Simulation summary

Formula  Space group  Case  Functional  Remark  Result
Si4GeC3  P-43m  -  DFT-HSE06  -  density of states within about 0.4 eV of the Fermi level 0.099 states/eV per atom
Zn2Co3Ta  P4/mmm  -  HSEsol  doubtful: the cell isn't fully relaxed  volume 13.4 Å³ per atom
SnSbAs2  Cm  -  PET-OMAD-S (machine-learned potential)  without LO-TO splitting  highest zone-center phonon frequency 178 cm⁻¹
InMn  Pm-3m  -  HISS  not the ground state  density of states within about 0.2 eV of the Fermi level 0.376 states/eV per atom; spin polarisation near the Fermi level -3.87 %; largest spin moment on one atom 4.638 μB
cubic double perovskite TaAlSr2O6  -  [001] axis strained uniaxially by -1.2%  DFT-HSE06  without LO-TO splitting  highest zone-center phonon frequency 887 cm⁻¹
InCuNi2  I-4m2  -  DFT-r2SCAN  -  density 9.486 g/cm³; mean distance to the nearest neighbour 2.625 Å; lattice constant a 3.759 Å; lattice constant c 7.329 Å; mean distance from the In site to its 12 nearest neighbours 2.636 Å
AlGd3O  P-4m2  -  DFT-HSE06  -  volume 22.0 Å³ per atom
Pd3NbTa  Cmcm  cell parameters taken from TaNbAu3  HSE12s  -  density of states within about 0.2 eV of the Fermi level 0.532 states/eV per atom
Sn3HfO8  P-4m2  -  optB88-vdW  -  calculated band gap 1.83 eV
CdCu2GeS2Se2  Fmm2  biaxially strained by -2.4% in the (001) plane  DFT-HSE06  -  longest distance from S to its first shell of neighbours 2.544 Å; strain normal to the (001) plane 3.057 %
SnCuPdSc  F-43m  -  DFT-HSE06  -  formation energy -0.77 eV per atom
AlCuPt2  Pmmm  -  GAM  -  volume 14.2 Å³ per atom
ZnMgBa  P4/nmm  cell parameters taken from BaMgAu  v2-sregTM  doubtful: the average over energy may be far from the value at the Fermi level itself, and can even change the other way  density of states within about 0.2 eV of the Fermi level 0.756 states/eV per atom
CsNaPo  P4/nmm  -  DFT-HSE06  -  volume 43.4 Å³ per atom
PdO2F2  P-1  -  r2SCAN+rVV10  -  calculated band gap 1.18 eV
Al4SbBi3  P-43m  -  DFT-HSE06  -  volume 31.3 Å³ per atom